Simulation summary

Hg2ZnS3 [Cmc21], (010) surface, 10.5 Å film by HSEsol → electron affinity 4.56 eV
ZrI2Cl [Ama2, #40], point defect Hf_{Zr}, 1 of 8 replaced by r2SCAN+SOC → density of states within about 0.4 eV of the Fermi level 0.430 states/eV per atom
AgCu8Se6 [R-3, #148] by DFT-PBEsol → density of states within about 0.4 eV of the Fermi level 0.493 states/eV per atom
RuAl3 [P4_2/mnm, #136] by DFT-r2SCAN → calculated band gap 0.26 eV
Si4PN3 [C2/m] by DFT-PBEsol → median energy of the optical transitions 4.192 eV, energy of mixing from SiN and SiP in the Pnnm structure 248.7 meV/atom
Cu2InSn [Pmmn, #59], (001) slab, film thickness 21.3 Å by DFT (LDA) (remark: doubtful: it includes the strain energy of another functional's geometry) → surface energy 1.01 J/m2
CaMg5As4 [P-3m1, #164], (11-20) slab, film thickness 8.6 Å by r2SCAN+D4 → surface energy 0.95 J/m2
TbIrSi3 [I4mm] by DFT-PBEsol → density of states within about 0.4 eV of the Fermi level 1.444 states/eV per atom, spin polarisation near the Fermi level -81.19 %, largest spin moment on one atom 5.815 μB
HfZr3Al2C2 [P3m1, #156], point defect C_{i}^×, supercell size: 32 atoms, reference: pure elements by DFT (LDA) (remark: doubtful: it includes the strain energy of another functional's geometry) → formation energy 0.88 eV
KLiO [Cmce, #64] by DFT-r2SCAN → formation energy -1.57 eV/atom
Ti3Ir2NiGa3 [P-62m, #189], (10-10) slab, film thickness 18.4 Å by DFT-PBEsol → work function 4.43 eV
Sr2ZnNAs [P2_1/m, #11], (010) slab, film thickness 4.0 Å by DFT-PBEsol → surface energy 0.87 J/m2